{"compound": "Rb2HgF5", "space_group": "C2/c", "method": "DFT-r2SCAN", "mean Bader basin volume (Rb) [Å³]": 26.4, "mean Bader basin volume (Hg) [Å³]": 16.5, "mean Bader basin volume (F) [Å³]": 17.2}
{"compound": "Pt12CrV3", "space_group": "P4/mmm", "method": "DFT-r2SCAN", "mean Bader basin volume (V) [Å³]": 9.1, "mean Bader basin volume (Cr) [Å³]": 9.7, "mean Bader basin volume (Pt) [Å³]": 16.6}
{"compound": "MgTi5Pd6", "space_group": "Immm", "method": "DFT-r2SCAN", "mean Bader basin volume (Mg) [Å³]": 5.3, "mean Bader basin volume (Ti) [Å³]": 10.8, "mean Bader basin volume (Pd) [Å³]": 21.1}
{"compound": "CrFe3Ni12", "space_group": "P4/mmm", "method": "DFT-r2SCAN", "mean Bader basin volume (Cr) [Å³]": 9.8, "mean Bader basin volume (Fe) [Å³]": 10.1, "mean Bader basin volume (Ni) [Å³]": 11.2}
{"compound": "HgAtF", "space_group": "P-1", "method": "r2SCAN+rVV10", "mean Bader basin volume (Hg) [Å³]": 24.3, "mean Bader basin volume (At) [Å³]": 48.0, "mean Bader basin volume (F) [Å³]": 15.1}
{"compound": "Cd3O6S", "space_group": "P-1", "method": "DFT-r2SCAN", "mean Bader basin volume (Cd) [Å³]": 16.3, "mean Bader basin volume (S) [Å³]": 3.6, "mean Bader basin volume (O) [Å³]": 14.6}
{"compound": "SrPdGa", "space_group": "Pnma", "method": "DFT-r2SCAN", "mean Bader basin volume (Sr) [Å³]": 19.0, "mean Bader basin volume (Pd) [Å³]": 26.6, "mean Bader basin volume (Ga) [Å³]": 21.3}
{"compound": "Pt3NiFe", "space_group": "C2/c", "method": "DFT-r2SCAN", "mean Bader basin volume (Fe) [Å³]": 9.6, "mean Bader basin volume (Ni) [Å³]": 10.3, "mean Bader basin volume (Pt) [Å³]": 16.6}
{"compound": "Ir4Ru2Ni3", "space_group": "C2/m", "method": "DFT-r2SCAN", "mean Bader basin volume (Ni) [Å³]": 9.8, "mean Bader basin volume (Ru) [Å³]": 13.1, "mean Bader basin volume (Ir) [Å³]": 15.1}
{"compound": "MnCo5MgO12", "space_group": "P1", "method": "r2SCAN+U+rVV10", "mean Bader basin volume (Mg) [Å³]": 4.8, "mean Bader basin volume (Co) [Å³]": 6.9, "mean Bader basin volume (Mn) [Å³]": 6.6, "mean Bader basin volume (O) [Å³]": 11.8}
{"compound": "C16H12FNO5S", "space_group": "P-1", "method": "r2SCAN+rVV10", "mean Bader basin volume (C) [Å³]": 9.8, "mean Bader basin volume (H) [Å³]": 6.2, "mean Bader basin volume (O) [Å³]": 16.9, "mean Bader basin volume (N) [Å³]": 22.5, "mean Bader basin volume (S) [Å³]": 5.7, "mean Bader basin volume (F) [Å³]": 16.0}
{"compound": "Ga2AuSc", "space_group": "P4/mmm", "method": "DFT-r2SCAN", "mean Bader basin volume (Sc) [Å³]": 10.9, "mean Bader basin volume (Au) [Å³]": 23.7, "mean Bader basin volume (Ga) [Å³]": 17.4}
{"compound": "ordered SrGa0.25Al0.75", "space_group": "Pmm2", "method": "DFT-r2SCAN", "mean Bader basin volume (Sr) [Å³]": 24.2, "mean Bader basin volume (Ga) [Å³]": 44.7, "mean Bader basin volume (Al) [Å³]": 41.2}
{"compound": "Bi4GaSr2", "space_group": "I4/mmm", "method": "r2SCAN+rVV10", "mean Bader basin volume (Sr) [Å³]": 20.6, "mean Bader basin volume (Ga) [Å³]": 25.9, "mean Bader basin volume (Bi) [Å³]": 40.6}
{"compound": "Co3OF5", "space_group": "Pmn21", "method": "r2SCAN+U", "mean Bader basin volume (Co) [Å³]": 8.7, "mean Bader basin volume (O) [Å³]": 13.1, "mean Bader basin volume (F) [Å³]": 12.4}
{"compound": "RbCaAlTe3", "space_group": "Cmcm", "method": "r2SCAN+rVV10", "mean Bader basin volume (Rb) [Å³]": 29.9, "mean Bader basin volume (Ca) [Å³]": 14.4, "mean Bader basin volume (Al) [Å³]": 8.8, "mean Bader basin volume (Te) [Å³]": 53.3}
{"compound": "Cr2Rh5", "space_group": "C2/c", "method": "DFT-r2SCAN", "mean Bader basin volume (Cr) [Å³]": 9.9, "mean Bader basin volume (Rh) [Å³]": 15.0}
{"compound": "CoHf6Ge2", "space_group": "P-62m", "method": "DFT-r2SCAN", "mean Bader basin volume (Hf) [Å³]": 16.9, "mean Bader basin volume (Co) [Å³]": 19.9, "mean Bader basin volume (Ge) [Å³]": 24.0}
{"compound": "C12H14CoN4O5Se2", "space_group": "P-1", "method": "r2SCAN+rVV10", "mean Bader basin volume (Co) [Å³]": 9.0, "mean Bader basin volume (C) [Å³]": 10.8, "mean Bader basin volume (O) [Å³]": 16.0, "mean Bader basin volume (N) [Å³]": 13.4, "mean Bader basin volume (H) [Å³]": 4.1, "mean Bader basin volume (Se) [Å³]": 37.3}
{"compound": "MnB2", "space_group": "Pmmn", "method": "DFT-r2SCAN", "mean Bader basin volume (Mn) [Å³]": 8.8, "mean Bader basin volume (B) [Å³]": 7.3}
{"compound": "Sn2Cu6Ca", "space_group": "P4/mmm", "method": "DFT-r2SCAN", "mean Bader basin volume (Ca) [Å³]": 14.9, "mean Bader basin volume (Cu) [Å³]": 13.8, "mean Bader basin volume (Sn) [Å³]": 27.3}
{"compound": "Cs2Ge2Se5", "space_group": "C2/c", "method": "r2SCAN+rVV10", "mean Bader basin volume (Cs) [Å³]": 39.5, "mean Bader basin volume (Ge) [Å³]": 15.6, "mean Bader basin volume (Se) [Å³]": 40.4}
{"compound": "RbO3", "space_group": "P21", "method": "DFT-r2SCAN", "mean Bader basin volume (Rb) [Å³]": 26.2, "mean Bader basin volume (O) [Å³]": 14.7}
{"compound": "cubic antiperovskite BiSr3N", "method": "r2SCAN+rVV10", "mean Bader basin volume (Sr) [Å³]": 20.4, "mean Bader basin volume (Bi) [Å³]": 58.0, "mean Bader basin volume (N) [Å³]": 21.1}
{"compound": "La2YAgS5", "space_group": "Cmc21", "method": "DFT-r2SCAN", "mean Bader basin volume (Ag) [Å³]": 19.5, "mean Bader basin volume (La) [Å³]": 21.1, "mean Bader basin volume (Y) [Å³]": 14.4, "mean Bader basin volume (S) [Å³]": 26.3}
{"compound": "CrAcO4", "space_group": "I41/amd", "method": "r2SCAN+U", "mean Bader basin volume (Cr) [Å³]": 7.9, "mean Bader basin volume (Ac) [Å³]": 21.0, "mean Bader basin volume (O) [Å³]": 16.9}
{"compound": "C8H24Cl2S2Sb2Sn", "space_group": "P21/c", "method": "r2SCAN+rVV10", "mean Bader basin volume (Sn) [Å³]": 14.8, "mean Bader basin volume (C) [Å³]": 13.0, "mean Bader basin volume (Sb) [Å³]": 18.0, "mean Bader basin volume (H) [Å³]": 6.4, "mean Bader basin volume (S) [Å³]": 33.0, "mean Bader basin volume (Cl) [Å³]": 31.7}
{"compound": "GaPd2Mg2", "space_group": "C2/c", "method": "DFT-r2SCAN", "mean Bader basin volume (Mg) [Å³]": 6.5, "mean Bader basin volume (Pd) [Å³]": 26.8, "mean Bader basin volume (Ga) [Å³]": 19.6}
{"compound": "CaB8O15H4", "space_group": "P21", "method": "DFT-r2SCAN", "mean Bader basin volume (Ca) [Å³]": 12.8, "mean Bader basin volume (H) [Å³]": 1.6, "mean Bader basin volume (B) [Å³]": 1.4, "mean Bader basin volume (O) [Å³]": 15.8}
{"compound": "ordered SnTe0.5S0.5", "space_group": "R-3m", "method": "r2SCAN+rVV10", "mean Bader basin volume (Sn) [Å³]": 23.8, "mean Bader basin volume (Te) [Å³]": 36.5, "mean Bader basin volume (S) [Å³]": 26.8}
{"compound": "Au3Ag7Sb", "space_group": "P3m1", "method": "DFT-r2SCAN", "mean Bader basin volume (Ag) [Å³]": 17.8, "mean Bader basin volume (Au) [Å³]": 21.5, "mean Bader basin volume (Sb) [Å³]": 20.3}
{"compound": "RuY3N", "space_group": "Cmcm", "method": "DFT-r2SCAN", "mean Bader basin volume (Y) [Å³]": 16.9, "mean Bader basin volume (Ru) [Å³]": 33.8, "mean Bader basin volume (N) [Å³]": 16.2}